With r²SCAN, we obtain for intermetallic Pt3Cd2Ga (space group R-3m) a volume of 17.1 Å³ per atom.
Calculations on the barium magnesium silicide Ba2Mg3Si4 (space group C2/m) with r²SCAN yield an energy of the cheapest swap of two unlike atoms of 1.58 eV.
Calculations on intermetallic ZrCuCd (space group Cmcm) with r²SCAN yield a formation energy of -0.16 eV per atom.
With HSE06, we obtain for Cu2CdSnTeSe3 (space group Cm) a calculated band gap of 0.57 eV.
With r²SCAN, we obtain for alpha-LiAlO2 (space group R-3m) a depth of the self-trapped hole's level of 2.25 eV and a hole self-trapping energy of 0.733 eV.
With r²SCAN, we obtain for the chromium nickel silicide Cr6Ni16Si7 (space group Fm-3m) an energy of the cheapest swap of two unlike atoms of 1.37 eV.
With r²SCAN, we obtain for intermetallic Fe3Pd5 (space group Cmmm) a density of 10.30 g/cm³, an energy above competing phases of 17 meV/atom, a cohesive energy of 4.44 eV/atom and a states at Fermi level of 0.61 per eV per atom.
Calculations on the (103) surface of Be8Sn7SiAs16 (space group I-4) with r²SCAN (remark: may be polar) yield a surface energy of 0.92 J/m².
Calculations on the bismuth titanium molybdenum oxide Bi16Ti15MoO56 (space group P-1) with HSE06 yield a calculated band gap of 1.93 eV.
With r²SCAN, we obtain for the copper magnesium indium sulfide Cu2MgIn2S5 (space group Cm) an electronic permittivity by r2SCAN of 7.29.
Calculations on Be7Cd8SnGe16P32 (space group I-4) with r2SCANh yield a calculated band gap of 0.00 eV.
With r²SCAN, we obtain for the iron boride Fe5B2 (space group C2/c) a magnetic moment of 1.66 μB per atom.
With r²SCAN, we obtain for the yttrium zirconium oxide Y2ZrO5 (space group C2/c) a magnetic moment of 0.00 μB per atom.
Calculations on the (10-10) surface of intermetallic Zr5CuIn3 (space group P-62m) with PBEsol yield a surface energy of 1.58 J/m².
With r²SCAN, we obtain for Ba2IrO3 (space group Immm) a bulk modulus of 109 GPa.
Calculations on the (001) surface of strontium aluminum oxide SrAl2O4 (space group P2_1) with band alignment in G0W0 (on r2SCAN's bands) (remark: from the mean of two faces 1.4 eV apart; about 0.7 eV more on a face of like energy) yield an ionisation energy by G0W0 at the most stable face of 8.48 eV and an electron affinity by G0W0 of 1.09 eV.